DFT results

rhombohedral Cu$_3$O$_2$ (R$\bar{3}$m, no. 166)
functional: r2SCAN, harmonic
maximum phonon energy ħω_max (r²SCAN): 678 cm⁻¹
lowest wavenumber of the cell-doubling phonons calculated with r2SCAN (negative if imaginary): 40 cm⁻¹
first phonon band gap edge ratio from r2SCAN (upper/lower, 1 when there is no gap): 1.35
harmonic ρc_v(298 K) from r2SCAN: 2.654 MJ/(m³·K)

(100)-oriented cubic In$_3$Nb$_{12}$Ta surface (Fm$\bar{3}$, no. 202)
functional: r2SCAN
surface energy: 2.21 J/m^2

monoclinic AlAgSeS (Cc, no. 9)
functional: the Bethe-Salpeter equation for an X-ray absorption spectrum (on r2SCAN's bands)
Bethe–Salpeter S 1s photoabsorption cross section at the lowest-energy peak: 0.30 Mb

cubic HgMg$_3$Te$_4$ (P$\bar{4}$3m, no. 215)
functional: HSEsol
ε$_∞$: 6.15
lowest zone-center optical phonon frequency: 35 cm⁻¹
maximum phonon frequency ω$_{max}$ at Γ (with NAC): 286 cm⁻¹

monoclinic Sn$_2$Cu$_5$Te$_7$ (C2, no. 5)
functional: r2SCAN, for the best-conducting or the mean polarisation
remark: above a zero of ε1 at 0.74 eV that is too damped to count
ħω_p of the lowest plasmon (most conductive polarisation or polarisation average): 15.51 eV

hexagonal SnCoZr (P$\bar{6}$2m, no. 189)
functional: r2SCAN, for the best-conducting or the mean polarisation
remark: above a zero of ε1 at 0.43 eV that is too damped to count
ħω_p of the lowest plasmon (most conductive polarisation or polarisation average): 16.44 eV

orthorhombic Ga$_3$In$_2$As$_3$S$_3$ (Pmm2, no. 25)
functional: HSE06
E$_{form}$: -0.54 eV per atom

Ag4(SeO4)Te (P213), (100) surface
functional: r2SCAN
ionization potential: 6.25 eV

tetragonal HgTl$_2$SiSe$_4$ (I$\bar{4}$2m, no. 121)
functional: r2SCANh
remark: without LO-TO splitting
maximum zone-center phonon frequency (no LO-TO splitting): 404 cm⁻¹

orthorhombic MoNa$_3$O$_4$ (Pmn2$_1$, no. 31)
functional: Boltzmann equation in r2SCAN+U
remark: without scattering by spins
κ$_L$,max/κ$_L$,min (r2SCAN+U, 300 K): 1.45
smallest principal value of the r2SCAN+U lattice thermal conductivity tensor at 300 K: 2.64 W/(m K)
Tr(κ$_{ph}$)/3 at 300 K from the phonon Boltzmann equation at the r2SCAN+U level: 3.37 W/(m K)

orthorhombic Ru$_2$CoNb (Amm2, no. 38)
functional: r2SCAN
bulk elastic modulus: 240 GPa

cubic Ir$_7$Sc$_4$Si$_6$ (Im$\bar{3}$m, no. 229)
functional: r2SCAN
current spin polarisation (positive for majority spin): 0.00 %
lowest Drude plasma frequency in any crystal direction: 2.65 eV
maximum directional plasma frequency ω$_p$,max: 2.65 eV
ρ × λ: 24.6 10⁻¹⁶ Ω m²
ρλ along the best axis: 24.6 10⁻¹⁶ Ω m²
resistivity times electron mean free path along the axis where the product is largest: 24.6 10⁻¹⁶ Ω m²

orthorhombic RhNb$_5$ (Cmmm, no. 65)
functional: PBEsol
total magnetic moment per atom: 0.00 Bohr magnetons per atom

tetragonal BiBaSe$_2$F (P4/nmm, no. 129)
functional: optB86b-vdW
theoretical electronic band gap: 0.58 eV

Pd2Au (Immm)
functional: r2SCAN, with independent particles
extinction coefficient κ of the film at a wavelength of 248 nm: 1.83
film refractive index at 248 nm: 1.35

tetragonal Ni$_2$Ca$_5$P (I4/mcm, no. 140)
functional: r2SCAN
total magnetic moment per atom: 0.00 Bohr magnetons per atom

tetragonal Mn$_3$Cu$_3$O$_8$ (P4$_3$2$_1$2, no. 96)
functional: r2SCAN+U
theoretical smallest valence-to-conduction band separation at the same k-point: 0.45 eV

orthorhombic CoSO$_4$ (cobalt(II) sulfate) (Cmcm, no. 63)
functional: r2SCAN with the gap of HSE06, with independent particles
extinction coefficient κ of the film at a wavelength of 365 nm: 0.00
film refractive index at 365 nm: 1.73

rhombohedral MoTi$_3$C$_4$ (R$\bar{3}$m, no. 166)
functional: r2SCAN
theoretical electronic band gap: 0.00 eV

rhombohedral Mo$_3$InMn$_2$Se$_8$ (R$\bar{3}$m, no. 166)
functional: HSE06, on the structure from r2SCAN
ε$_∞$: 8.41

InGa3O6 (Cm)
functional: r2SCANh
total magnetic moment per atom: 0.00 Bohr magnetons per atom

orthorhombic rubidium tetrafluoroborate (Pnma, no. 62)
functional: HSE06
E$_{form}$: -3.18 eV per atom
experimental value: formation enthalpy -1880 kJ/mol, or -3.247 eV/atom

orthorhombic SrGa$_2$S$_4$ (strontium thiogallate) (Cccm, no. 66)
functional: AMSET (on r2SCAN's bands)
electron mobility (μ$_e$) in the PD: 39.9 cm²/(V s)
mobility μ$_p$ of holes in the photodiode material: 11.3 cm²/(V s)

tetragonal Ca$_{11}$C$_2$N$_{10}$ (P4$_2$/mnm, no. 136)
functional: TASK
theoretical direct–fundamental bandgap difference (TASK): 0.00 eV